Simulation summary

At the MACE-MPA-0+D3(BJ) (machine-learned potential) level, Li4Nb4SO7 (No. 8) shows a bulk modulus of 152 GPa. According to GGA-PBEsol, the (10-10) surface of V4In2CN (P-3m1) (12.9 Å film) has a work function of 3.79 eV. According to r²SCAN, a neutral Mn-on-Ti antisite in TiMoMn4 (F-43m) (24-atom cell, from the pure elements) has a defect formation energy of -0.69 eV. At the GGA-PBEsol level, SrCa3Pt (No. 221) shows a bulk modulus of 30 GPa. At the PET-OMAD-S (machine-learned potential) level, the neutral point defect V_Sn in Mg2ScSn (No. 123) (32 atoms per supercell, pure elements as reference) shows a defect formation energy of 2.78 eV. According to HSE, Nb3Zr3GeSi2 (No. 189) has an energy of formation of -0.58 eV per atom. At the r²SCAN level, the point defect Hg_In (6-fold site) in MgSnIn4S8 (No. 160) (1 out of 8) shows a lattice constant a of 7.794 Å, a lattice constant c of 18.86 Å, a mean distance from the doped site to its 6 nearest neighbours of 2.720 Å and a change in volume per atom of -0.629 %. At the HSE level, La2CuZn4Ga3 (C222) shows a density of states within about 0.4 eV of the Fermi level of 0.382 states/eV per atom.